[r²SCAN] Rh3Pd2PtO6 (C2/m): mean distance from Pd to its 2 nearest neighbours = 2.001 Å, mean distance from Pt to its 2 nearest neighbours = 1.987 Å